- a 4-atom Co cluster on Ru(0001), with a quarter layer of O in hcp hollows (2×2), lowest form found, unreacted with the surface: r²SCAN+rVV10 (remark: this method missed its lab check; a larger cell may hold a lower, longer shape; rests on an intact structure that is metastable against reacting with the surface; the slab's magnetism may be an artefact; the reference is hcp Co, though this method puts fcc lower) energy per atom relative to the bulk metal 0.89 eV
- Rh (space group Fm-3m), B trapped at a vacancy: r2SCAN (remark: not checked against measurements) log10 of the vacancies per host atom needed to trap half of the B (100 °C) -9.5, log10 of the vacancies per host atom needed to trap half of the B (400 °C) -5.8, log10 of the vacancies per host atom needed to trap half of the B (800 °C) -4.1
- polar orthorhombic (Pca21) HfO2 with In on 6.25% of the cation sites and Nb on 6.25% of the cation sites, zero external stress, random alloy modelled by one Hf28In2Nb2O64 SQS: r2SCAN (remark: not checked against measurements) mean optical permittivity 4.81
- AlMo3 (space group Pm-3n), diffusion of interstitial hydrogen, ignoring quantum-mechanical tunneling: r²SCAN+rVV10 + harmonic transition-state theory on rescaled r²SCAN geometries and vibrations (remark: not checked against measurements) log10 of the diffusivity in m²/s (100 °C) -11.3, log10 of the diffusivity in m²/s (400 °C) -9.3, log10 of the diffusivity in m²/s (800 °C) -8.4, activation energy of diffusion (Arrhenius slope at 400 °C) 0.33 eV, log10 of the diffusion prefactor D0 in m²/s (400 °C) -6.8